a dielectric-dependent hybrid + SOC run on β-AlxIn1−xGaO3 (x = 0.5)–β-AlInxGa1−xO3 (x = 0.5) heterointerface grown on β-AlIn0.5Ga0.5O3(010) (remark: this method failed a lab check: barrier for holes) finished: hole barrier from the first layer into the second = 0.279 eV
r2SCAN with HSE06 band edges run on Lu/GaAs (001) (remark: this method failed a lab check: a barrier's change between two contacts on one III–V crystal; this method failed a lab check: a barrier's change between two nitrides or other such compounds on Si or Ge) finished: electron barrier = 0.119 eV, hole barrier = 1.11 eV
r2SCAN+rVV10 run on hexagonal La (0001) on top of BAs (111)B, fit 2 finished: shortest distance across = 3.08 Å
r2SCAN+rVV10 run on NbGa3 (101) on top of Al2Ge2O7 (100) (remark: this method failed a lab check: work of separation) finished: work of separation = 1.61 J/m²
r2SCAN+rVV10 run on Au (111) on top of CuAl2 (110) finished: work of separation = 2.64 J/m², shortest distance across = 2.57 Å, contact potential = 0.967 eV
r2SCAN+rVV10 run on Sc3InN (100) on top of TiC (100) finished: work of separation = 3.94 J/m², shortest distance across = 2.22 Å, contact potential = -1.29 eV
a dielectric-dependent hybrid + SOC run on PbSnO3–SrxCa1−xSnO3 (x = 0.5) heterointerface grown on Sr0.5Ca0.5SnO3(001) finished: hole barrier from the first layer into the second = 1.13 eV, computed first layer's gap = 3.18 eV, computed second layer's gap = 4.62 eV
r2SCAN+rVV10 run on BaZrO3 (110) on top of Ba2BiSbO6 (11-20) finished: work of separation = 2.40 J/m², shortest distance across = 2.04 Å, interface dipole = -0.200 eV
r2SCAN+rVV10 with HSE06 band edges run on Ti2AlN (0001) contact on tetragonal HfO2 (100), fit 3 (remark: this method failed a lab check: a barrier's change between two metals on one substrate) finished: electron barrier = 1.20 eV, hole barrier = 5.11 eV
r2SCAN+rVV10 run on RbAlF4 (001) on top of ZnO (10-10) finished: work of separation = 0.291 J/m², shortest distance across = 2.80 Å, interface dipole = -0.758 eV
r2SCAN+rVV10 run on Fm-3m Ir(110) on Pnma Sn2S3(101) finished: shortest distance across = 2.22 Å, interface dipole = 0.673 eV
r2SCAN+rVV10 run on Pm-3m AuZn(100) on Fm-3m PbS(100) finished: shortest distance across = 2.30 Å, interface dipole = 0.662 eV